{"compound": "Ni3Ga4", "space_group": "Ia-3d", "method": "r²SCAN", "minimum Ni–Ga interatomic distance [Å]": 2.44}